Simulation summary

Formula	Symmetry	Case	Functional	Remark	Result
TiV5Mn4	P4/mmm	-	DFT (PBEsol)	-	DOS within ~0.2 eV of EF 0.526 states/eV per atom; Voigt–Reuss–Hill shear modulus 107.7 GPa; E_Hill 279.4 GPa; elastic tensor component C11 464.5 GPa; elastic tensor component C12 112.8 GPa; elastic tensor component C13 132.1 GPa
(110)-oriented Ti3Fe2Pd surface	#123	4.1 Å thick film	r2SCAN meta-GGA	-	workfunction 4.22 eV
strontium iodide (SrI2)	#166	sheet, layer count 3	HSE06+D3	-	CBM effective mass 0.56 mₑ
GeSi5	Amm2	Ga substituting for Ge, 1 in 12	r2SCAN meta-GGA	-	substitution energy E_sub 0.34 eV
FePd5Sb	#123	-	mBEEF	-	DOS within ~0.4 eV of EF 0.391 states/eV per atom; highest spin moment of any atom 3.607 μ_B
ordered AlP0.5As0.5	#2	-	DFT (PBEsol)	-	lattice parameter along the a axis 3.650 Å; b 6.354 Å; cell parameter along the c axis 6.879 Å; crystallographic density Dx 3.926 g cm⁻³; mean NN distance 2.533 Å; mean Al–neighbor distance (6 nearest neighbors) 2.568 Å
FeCo2Pt3	#8	-	DFT (PBEsol)	-	volume per atom 13.2 A^3/atom
Y8InSe4	#87	-	DFT (PBEsol)	without LO-TO splitting	top zone-centre optical mode 239 cm-1
Hf2CSe	#160	-	r2SCAN meta-GGA	-	DOS within ~0.4 eV of EF 0.164 states/eV per atom
ordered Hf0.5Ti0.5S2	#4	-	HSE06 hybrid DFT	-	minimum atomic pair distance r_min 2.317 Å
(110)-oriented Cs2SiH6 surface	#225	8.9 Å thick film	DFT-LDA	-	electron affinity χ 2.31 eV
CoIn2	-	(101) film, ca. 8 Å thick, outermost cobalt exchanged for iron	PBEsol+DMFT	-	maximum long-time d-shell magnetic moment in the paramagnetic phase 1.480 μ_B; largest instantaneous d-shell magnetic moment 2.169 μ_B; m*/m_band 3.067
AgInP2Se6	#163	sheet, layer count 2	GW (G₀W₀@r2SCAN)	-	calculated Eg 2.10 eV
Bi5Sb3S12	#6	-	r2SCAN+D3(BJ)	-	CBM effective mass 0.58 mₑ
La2Pt4Ga3Si	C222	neutral Ga vacancy (5-fold site), 30-atom cell	HSEsol	-	DOS within ~0.4 eV of EF 0.404 states/eV per atom
ZnTiSiO5	#9	Bi on the Si site, sublattice concentration 1/4	r2SCAN+D3(BJ)	-	calculated width of the largest electronic gap close to EF 1.704 eV; calculated HOMO-LUMO energy gap ΔEHL 0.563 eV
TiNb3C3	#160	-	r2SCAN meta-GGA	-	volume per atom 12.3 A^3/atom
RhAgAuZn3	I4/mmm	-	DFT (PBEsol)	-	calculated Eg 0.00 eV
Mg2ScNbO6	#146	Cl on the O site (site 1 of 2), sublattice concentration 1/24	r2SCAN meta-GGA	-	M_tot per cell 1 μ_B; highest spin moment of any atom 0.476 μ_B
CoAl6Si2	#157	-	PBEsol+DMFT	-	maximum long-time d-shell magnetic moment in the paramagnetic phase 0.039 μ_B; largest instantaneous d-shell magnetic moment 1.300 μ_B
Sn4Ge3	#1	neutral Ge vacancy (site 1 of 6), 28-site supercell, μ_Sn at the Sn-rich limit	PET-OMat-S (machine-learned potential)	doubtful: a label or description may not fit the structure that was computed	ΔEf 1.07 eV
ZrVN2	#141	-	vdW-DF	not the ground state	DOS within ~0.4 eV of EF 0.639 states/eV per atom; spin polarisation near the Fermi level 50.95 %; highest spin moment of any atom 1.506 μ_B
Pd2GeO6	#12	sheet, 1L nanosheet	r2SCAN+D3(BJ)-ATM	-	electron affinity χ 6.37 eV
Hf2NiAsP	P63/mmc	Pt substituting for Ni, 1 in 6	DFT (PBEsol)	-	DOS within ~0.4 eV of EF 0.228 states/eV per atom